Computed values

MnFe<sub>6</sub>In<sub>4</sub>AlO<sub>18</sub> in P1, no. 1 | r2SCAN+U+rVV10 | shear modulus 80 GPa | Young modulus 211 GPa